Compound, Symmetry, Case, Functional, Result, expt.
LiBS2, P3m1, "+2% uniaxial strain along [0001], other dimensions held", r²SCAN, computed band gap 1.01 eV, -
rock-salt CsF, Fm-3m, -, LDA, static dielectric constant 8.5, "static permittivity 8.08 (NaCl structure, 300 K)"